First-principles data

Ta on Zr's site next to interstitial H in monoclinic ZrO2 in P21/c (charge +1, spin 1/2, about C1 symmetry, nucleus: Zr with 7 O at 2.05 to 2.26 Å, 3.54 Å from the atom with the most spin) was studied in r2SCAN on HSE06 geometries (remark: hardly checked against measurements for such a metal; this charge is never the stable one; the isotropic part lacks core polarization; in a test radical the isotropic part was over 25% off the all-electron value), where its axial ⁹¹Zr hyperfine coupling b (A∥ = a + 2b) equals 0.49 MHz.